| Compound | Symmetry | Case | Theory | Calculated electronic band gap [eV] |
|---|---|---|---|---|
| (110)-oriented MgIrZn surface | I4mm | slab thickness = 4.4 Å | r2SCAN+SOC | 0.0 |
| (10-11)-oriented Ti4C surface | R-3m | slab thickness = 10.3 Å | HSE06 hybrid DFT | 0.0 |
| TaW4Mo5 | P4/mmm | - | r2SCAN meta-GGA | 0.0 |
| Rb2LiDyBr6 | P4/mmm | - | HSE06 hybrid DFT | 3.8 |
| LiLuS2 | I4_1/amd | - | WC | 1.9 |
| NaAuC2 | P4/mmm | - | DFT (PBEsol) | 1.0 |
| Pt3CuAl6 | P3m1 | - | HSE06 hybrid DFT | 0.0 |
| Ca4Ir4Ga2SiGe | I4mm | - | HSE12 | 0.0 |
| (110)-oriented ScAuZnIn surface | F-43m | slab thickness = 9.4 Å | HSE06 hybrid DFT | 0.0 |
| (010)-oriented HfNbNiSi2 surface | C2/m | slab thickness = 5.7 Å | r2SCAN meta-GGA | 0.0 |
| (110)-oriented La5YAg4 surface | P4/mmm | slab thickness = 10.6 Å | HSE06 hybrid DFT | 0.0 |
| ZrMo4 | I4/m | (100) surface, 3.6 Å film | SG4 | 0.0 |
| La2Rh2In | P4/mbm | (100) surface, 3.8 Å film | r2SCAN meta-GGA | 0.0 |
| ordered Sr2Al2.5Ga0.5 | Amm2 | - | SG4 | 0.0 |
| ordered In0.5Al0.5S | C2 | - | HSEsol | 1.8 |
| RbAgInCl6 | C2 | (100) surface, 6.9 Å film | HSE06 hybrid DFT | 0.0 |